Simulation summary

tetragonal FeRhPd₂ in P4/mmm was studied in r²SCAN, where its bulk modulus B_0 equals 202 GPa. tetragonal PtPdGeSi in P4mm was studied in PBEsol, where its bulk modulus B_0 equals 168 GPa. Within PET-OMat-S (machine-learned potential), cubic LiTaRuSi in F4̄3m is found to have a bulk modulus B_0 of 185 GPa. tetragonal Ni₄Ag₅Cu in P4/mmm was studied in MACE-MPA-0 (machine-learned potential), where its bulk modulus B_0 equals 116 GPa. Within MACE-MPA-0+D3(BJ) (machine-learned potential), triclinic HfPtSe₄ in P1 is found to have a bulk modulus B_0 of 38 GPa. trigonal Cd₂HgTe₃ in P3m1 was studied in PET-OMAD-S (machine-learned potential), where its bulk modulus B_0 equals 40 GPa. rhombohedral AuPd₄ in R3̄m was studied in EAM (force field), where its bulk modulus B_0 equals 185 GPa. orthorhombic Ta₅WNb₆ in Immm was studied in r²SCAN, where its bulk modulus B_0 equals 196 GPa. Within PET-OMAD-S (machine-learned potential), orthorhombic Ag₇Cd in Fmmm is found to have a bulk modulus B_0 of 107 GPa. orthorhombic VTiAs₂ in Pmc2₁ (constrained to the VCrAs₂ lattice) was studied in r²SCAN, where its bulk modulus B_0 equals 198 GPa. monoclinic Zn₂Pb₅S₅Se₂ in Cm was studied in SevenNet-l3i5 (machine-learned potential), where its bulk modulus B_0 equals 28 GPa. Within rigid-ion Morse (force field), orthorhombic TiGe₂SiO₈ in Cmmm is found to have a bulk modulus B_0 of 270 GPa.